Simulation summary

crystal  space group  case  method  result
Y3Au3Bi4  I-43d, No. 220  at 600 kelvin  r²SCAN+rVV10  wavenumber below which vibrational modes carry 50% of the heat current 23 cm-1; wavenumber below which vibrational modes carry 90% of the heat current 51 cm-1
K2MnV2O7  P-421m, No. 113  -  r²SCAN+U  dNN(V–O) 1.65 Å; dNN(Mn–O) 2.02 Å; dNN(K–O) 2.75 Å